We ran r2SCAN + SOC on RbV3O8 (space group P21/m) and found that its valence spin splitting is 0.00 meV, its valence spin splitting coefficient α is 0.00 eV Å, its conduction spin splitting is 0.00 meV and its conduction spin splitting coefficient α is 0.00 eV Å.